## monoclinic S7SeTa4 (Pm)
mTASK results
remark: doubtful: the cells may differ in a second way, such as a distortion that only some of them made, so their differences needn't come from the stated change
electronic DOS in a window of about ±0.4 eV centered on the Fermi energy: 0.439 states/eV per atom

## monoclinic In6La5Y (C2/m), neutral In-site vacancy (next to 6 In, 7 La and 1 Y), supercell size: 24 atoms
optPBE-vdW results
electronic DOS in a window of about ±0.4 eV centered on the Fermi energy: 0.878 states/eV per atom

## Cd2Hg4STe5 (P3m1), neutral Te vacancy (site 1 of 5), 36-atom cell, from the pure elements
PET-OMat-S+D3(BJ) (machine-learned potential) results
remark: doubtful: the cell, or its vacuum, may be too small for this result
E_f: 1.1 eV

## tetragonal Ag3Hf2Ni (P4mm)
LDA results
remark: doubtful: it includes the strain energy of another functional's geometry
ΔE_f: -0.2 eV per atom

## orthorhombic HgS3Zn2 (Fdd2), (010) slab, film 17.6 angstroms in thickness
HSE06 results
IP: 6.5 eV

## monoclinic MoPt2Se8V (P2), neutral Se-site vacancy (site 2 of 4), supercell size: 24 atoms
BEEF-vdW results
remark: doubtful: the average over energy may be far from the value at the Fermi level itself, and can even change the other way
electronic DOS in a window of about ±0.4 eV centered on the Fermi energy: 0.381 states/eV per atom

## hexagonal Co2NiRu (P-6m2), (11-20) slab, film 3.8 angstroms in thickness
PBEsol results
surface energy σ: 3.0 J/m²

## tetragonal As4AuLa2Pd3 (P-4m2), neutral O interstitial, supercell size: 30 atoms
r²SCAN results
electronic DOS in a window of about ±0.4 eV centered on the Fermi energy: 0.325 states/eV per atom

## scheelite-type ScVO4 (I41/a), (001) surface, 5.3 Å film
LDA results
remark: doubtful: it includes the strain energy of another functional's geometry
surface energy σ: 0.9 J/m²

## monoclinic Co6Si5Ti (P2/m), neutral Si-site vacancy (8-fold site), supercell size: 48 atoms
PBEsol results
average nearest-neighbor outward relaxation at the defect site: 0.039 Å
maximum host-atom displacement Δr_max: 0.091 Å

## tetragonal B2CoN2NiY2 (P-4m2)
LDA results
electronic DOS in a window of about ±0.4 eV centered on the Fermi energy: 0.315 states/eV per atom

## orthorhombic Cu2S4SiZn (Pmn2_1), Pt on the Zn site, substitution level 1/4
HSE06 results
remark: doubtful: it includes the strain energy of another functional's geometry
energy of substitution: 2.8 eV

## GeSbY2, slab cut parallel to the (001) plane, thickness t ≈ 8 Å (ordered-cell indices), Sc substitution at the outermost Y sites
PBEsol results
vacuum work function: 3.7 eV

## tetragonal CoTaV (P4/nbm)
r²SCAN results
lattice constant a: 5.895 Å
c-axis lattice parameter: 9.623 Å
volumetric mass density: 11.55 g/cm³
nearest-neighbor distance averaged over all atoms: 2.451 Å
mean separation ⟨d⟩ between cobalt and its 10 closest neighbors: 2.499 Å

## orthorhombic CuV5 (Cmmm)
MACE-MPA-0 (machine-learned potential) results
remark: without LO-TO splitting
highest phonon wavenumber at q = 0 (without LO–TO splitting): 229 cm⁻¹

## Ti3Nb2Ru5 (P4/mmm), (110) surface, 8.7 Å film
r²SCAN results
surface energy σ: 2.4 J/m²

## tetragonal BaCu2InS4 (I-42m)
BEEF-vdW results
electronic DOS in a window of about ±0.4 eV centered on the Fermi energy: 0.347 states/eV per atom

## Zr3MnAl3Si2 (P-62m), (10-10) surface, 22.7 Å film
PBEsol results
vacuum work function: 3.7 eV

## Mg4PdAl, (100) film, about 10 Å thick
r²SCAN results
vacuum work function: 3.6 eV

## Ag3AuBa3, slab cut parallel to the (100) plane, thickness t ≈ 11 Å (ordered-cell indices), Zn substitution at the outermost Ag sites
PBEsol results
nearest-neighbor distance averaged over all atoms: 2.978 Å
thickness between the outermost atoms: 9.722 Å
first-neighbor distance from a substitutional site to the film's host atoms: 2.575 Å

## monoclinic Pd5Sn (C2/m), (100) slab, film 16.5 angstroms in thickness
HSEsol results
electronic DOS in a window of about ±0.2 eV centered on the Fermi energy: 0.345 states/eV per atom

## monoclinic MoO2Rb2S2 (C2/c), Nb on the Mo site, substitution level 1/4
PBEsol results
energy of substitution: 0.0 eV

## tetragonal Ca2Ga7Ge (P-4m2)
r²SCAN results
electronic DOS in a window of about ±0.4 eV centered on the Fermi energy: 0.238 states/eV per atom

## tetragonal HfZn5Zr4 (P4/mmm)
MACE-MPA-0 (machine-learned potential) results
ΔE_f: -0.3 eV per atom